DFT results

Ru (Fm-3m), Si on Ru's site at the intrinsic stacking fault on (111), relative to its site in the bulk; r2SCAN (VASP) (remark: not checked against measurements; the reference site may not be converged); E$_{site}$ at d = 1.1 Å from the fault center (hexagonal layer) 0.266 eV; site energy at 3.2 Å from the fault center (cubic stacking) 0.110 eV; site energy at 5.4 Å from the fault center (cubic stacking) -0.047 eV; site energy at 9.8 Å from the fault center (cubic stacking) -0.033 eV